LDA predicts that MgPtGa3 (I4mm) has a near-Fermi-level density of states (DOS, window half-width ≈ 0.4 eV) of 0.341 states/eV per atom.
HSE06 predicts that Ag substituting for Zn in CaZnIn (P31m) (1 in 9) has a near-Fermi-level density of states (DOS, window half-width ≈ 0.4 eV) of 0.486 states/eV per atom.
MS2 gives YScN2(001) (I4_1/amd) (thickness t = 7.0 Å) an E_vac − E_CBM of 2.71 eV.
PBEsol gives ScIn3Ga2Al4N10 (C2) (remark: doubtful: it relaxed to a cell whose proportions differ from the given one's by over 8%) a directional harmonic mean hole mass ⟨1/m_h*⟩⁻¹ of 1.786 mₑ and a mixing energy relative to In2GaAl2N5 and Sc2GaAl2N5 in the I-4m2 structure of -2.788 meV atom⁻¹.
PET-MAD-S 1.6 (machine-learned potential) gives Ir3PtAl4(110) (P4/mmm) (thickness t = 10.3 Å) an E_surf of 2.14 J m⁻².
r2SCAN gives CoPtF6 (P-31c) a lattice constant a of 4.885 Å and a cell parameter along the c axis of 9.178 Å.
r2SCAN predicts that WMoGe2 (P-6m2) has a lattice constant a of 3.208 Å, a cell parameter along the c axis of 7.108 Å, a ρ_calc of 11.14 g/cc, an average nearest-neighbor distance of 2.562 Å and a smallest interatomic separation of 2.557 Å.
r2SCAN+rVV10 gives vanadium incorporated on the Nb sublattice in NbRh (P4/mmm) (site fraction 1/16) a near-Fermi-level density of states (DOS, window half-width ≈ 0.4 eV) of 0.807 states/eV per atom.